HSE06 on r2SCAN geometries gives an O atom (neighbours Ga at 1.88 Å (which has 5 O), Zn at 2.10 Å (5 O), In at 2.14 Å (5 O), In at 2.35 Å (5 O); 2.62 Å from the defect) at an O vacancy (charge 0; the missing O was bonded to 3 In and 1 Zn; nearest metals Zn at 1.6 Å, In at 2.0 Å, In at 2.3 Å, In at 2.5 Å and Zn at 3.0 Å) in amorphous form of InGaZnO4 (remark: such values missed their lab check; a learned potential made the glass) a ¹⁷O quadrupole coupling constant (C_Q) of 4.15 MHz and an electric-field-gradient (EFG) asymmetry η of 0.47.